Q: What does HSE06 + one-dimensional multiphonon theory give for N on O's site in HfO2 (space group Pca21) (on the O site with 3 Hf neighbours at a mean 2.10 Å, net spin 0 μB at charge +3 and 1 μB at charge +2) (remark: it has rearranged away from the named sites; a lower electronic state was found; the carrier changes its orbital on the way; one vibration describes it poorly; from an extrapolated curve; near or past the s-wave limit, so it only shows fast capture; such values missed their lab check badly, and real capture can be far faster)?
A: The σ_n (direct multiphonon, 300 K, q = +3) is 5.7e-13 cm², the σ_n (direct multiphonon, 150 K, q = +3) is 1.2e-12 cm², the σ_n (direct multiphonon, 450 K, q = +3) is 3.5e-13 cm², the direct multiphonon rate coefficient for electron capture at T = 300 K into the defect with initial charge q = +3 is 4.8e-06 cm³/s and the E_a of the electron capture cross section around 300 K, defect initially in charge state +3 is -0.03 eV.

Task: estimate the HISS + one-dimensional multiphonon theory with HSE06 coupling result for a vacancy of Ti in rutile TiO2 (space group P42/mnm) (net spin 1 μB at charge -1 and 0 μB at charge -2, in a metastable form at charge -2) (remark: one charge is never the lowest (negative U); depends on the cell's size; the host also self-traps holes; from an extrapolated curve; near or past the s-wave limit, so it only shows fast capture; such values missed their lab check badly, and real capture can be far faster).
Answer: σ_p (direct multiphonon, 300 K, q = -2) 5.4e-15 cm²

Q: What does HISS + one-dimensional multiphonon theory with HSE06 coupling give for the B_Ga-Li_Ga complex in wurtzite gallium nitride (total magnetic moment 1 μB for q = +1 and 0 μB for q = 0, metastable configuration at q = 0) (remark: the same atoms are lower as another defect; from an extrapolated curve; such values missed their lab check badly, and real capture can be far faster)?
A: The σ_p (direct multiphonon, 300 K, q = 0) is 2e-16 cm².

Q: What does DD-r2SCAN + one-dimensional multiphonon theory with HSE06 coupling give for S on Si's site next to S on Si's site in diamond cubic Si (space group Fd-3m) (net spin 1 μB at charge +1 and 0 μB at charge 0) (remark: depends on the cell's size; from an extrapolated curve; other routes probably dominate; such values missed their lab check badly, and real capture can be far faster)?
A: The σ_n (direct multiphonon, 300 K, q = +1) is 7.2e-17 cm².

Q: What does HSE06 + one-dimensional multiphonon theory give for the Hf_In-v_Ga complex in monoclinic IGZO (space group P2/m) (ordered cation arrangement, at the In site with 6 O nearest neighbours, mean distance 2.19 Å, net magnetization 3 μB in charge state +3 and 2 μB in charge state +2) (remark: the same atoms are lower as another defect; the spin is unsure; the carrier changes its orbital on the way; from an extrapolated curve; other routes probably dominate; such values missed their lab check badly, and real capture can be far faster)?
A: The σ_n (direct multiphonon, 300 K, q = +3) is 4e-18 cm², the σ_n (direct multiphonon, 150 K, q = +3) is 3.3e-19 cm², the σ_n (direct multiphonon, 450 K, q = +3) is 2.5e-17 cm², the direct multiphonon rate coefficient for electron capture at T = 300 K into the defect with initial charge q = +3 is 9.2e-11 cm³/s and the E_a of the electron capture cross section around 300 K, defect initially in charge state +3 is 0.12 eV.

Q: What does r2SCAN + one-dimensional multiphonon theory with HSE06 coupling give for Al on Si's site next to interstitial H in α-quartz SiO2 (space group P3221) (net spin 1 μB at charge +1 and 0 μB at charge 0) (remark: one charge would lose its carrier to a band; depends on the cell's size; such values missed their lab check badly, and real capture can be far faster)?
A: The σ_p (direct multiphonon, 300 K, q = 0) is 1.1e-18 cm².